DFT results

Compound	Symmetry	System	Method	a-axis length [Å]	Unit-cell parameter c [Å]	Mean dopant–neighbour distance over the 4 closest atoms [Å]	Atomic volume change ΔΩ/Ω_0 [%]
MgAl2O4	I41/amd	Br substituting for O, 1 in 16	r²SCAN	5.850	8.299	2.466	7.745